At the ωB97X-D3(BJ) level, gaseous CuF2 (name: copper difluoride) shows a zero-point energy of 0.108 eV. At the ωB97X-D3(BJ) level, gaseous SeEtCl⁻ (doublet, anion of: chloro(ethyl)selenium) shows a zero-point energy of 1.810 eV. At the ωB97X-D3(BJ) level, gaseous GeH3(SMe) (name: (methanethiolato)germane) shows a zero-point energy of 1.718 eV. At the ωB97X-D3(BJ) level, gaseous W(CO)5(NCMe) (name: (acetonitrile)pentacarbonyltungsten) shows a zero-point energy of 2.424 eV. At the ωB97X-D3(BJ) level, gaseous Hthd⁺ (doublet, cation of: 2,2,6,6-tetramethyl-3,5-heptanedione (enol)) shows a zero-point energy of 7.948 eV. According to ωB97X-D3(BJ), gaseous Mn(OAc)2 (name: bis(acetato)manganese) has a zero-point energy of 2.797 eV. At the ωB97X-D3(BJ) level, gaseous Sn(OEt) (name: ethoxotin) shows a zero-point energy of 1.900 eV. At the ωB97X-D3(BJ) level, gaseous MnO3⁻ (singlet, anion of: manganese trioxide) shows a zero-point energy of 0.246 eV. According to ωB97X-D3(BJ), gaseous GaMe3(NCMe)⁺ (doublet, cation of: (acetonitrile)trimethylgallium) has a zero-point energy of 4.168 eV. According to ωB97X-D3(BJ), gaseous CoH2F (name: fluorodihydridocobalt) (remark: a ground state's spin is unsure; a species has a lower, rearranged form) has a zero-point energy of 0.430 eV. At the ωB97X-D3(BJ) level, gaseous Al(O)Me⁺ (doublet, cation of: methyloxoaluminium) shows a zero-point energy of 1.026 eV, a lowest harmonic wavenumber of 146 cm-1 and a highest harmonic wavenumber of 3161 cm-1. At the ωB97X-D3(BJ) level, gaseous SnCl3(NMe2)⁺ (doublet, cation of: trichloro(dimethylamido)tin) shows a zero-point energy of 2.301 eV. According to ωB97X-D3(BJ), gaseous W(O)Me⁺ (triplet, cation of: methyloxotungsten) has a zero-point energy of 1.028 eV and a highest harmonic wavenumber of 3157 cm-1. According to ωB97X-D3(BJ), gaseous InMe2(NEtMe) (name: (ethylmethylamido)dimethylindium) has a zero-point energy of 4.943 eV. According to ωB97X-D3(BJ), gaseous AlCl(OMe)⁺ (singlet, cation of: chloro(methoxo)aluminium) has a zero-point energy of 1.212 eV, a lowest harmonic wavenumber of 86 cm-1 and a highest harmonic wavenumber of 3200 cm-1. At the ωB97X-D3(BJ) level, gaseous Si(nBu)Cl3⁻ (doublet, anion of: butyltrichlorosilane) shows a zero-point energy of 3.467 eV. At the ωB97X-D3(BJ) level, gaseous AlMe2Cl⁻ (doublet, anion of: chlorodimethylaluminium (DMAC)) shows a zero-point energy of 1.945 eV. According to ωB97X-D3(BJ), gaseous CoI2 (name: cobalt diiodide) has a zero-point energy of 0.039 eV. At the ωB97X-D3(BJ) level, gaseous W(NtBu)⁻ (quartet, anion of: (tert-butylimido)tungsten) shows a zero-point energy of 3.412 eV. According to ωB97X-D3(BJ), gaseous GaH(NH2) (name: amidohydridogallium) has a zero-point energy of 0.831 eV, a lowest harmonic wavenumber of 251 cm-1 and a highest harmonic wavenumber of 3716 cm-1. At the ωB97X-D3(BJ) level, gaseous Re(OH)4⁻ (triplet, anion of: tetrahydroxorhenium) (remark: a ground state's spin is unsure) shows a zero-point energy of 1.443 eV. According to ωB97X-D3(BJ), gaseous Pd(acac)2⁺ (doublet, cation of: bis(acetylacetonato)palladium) has a zero-point energy of 6.172 eV. According to ωB97X-D3(BJ), gaseous Zn(OSiMe3)2⁺ (doublet, cation of: bis(trimethylsiloxo)zinc) has a zero-point energy of 6.227 eV. At the ωB97X-D3(BJ) level, gaseous Mo(PF3)5⁻ (doublet, anion of: pentakis(trifluorophosphine)molybdenum) shows a zero-point energy of 1.442 eV.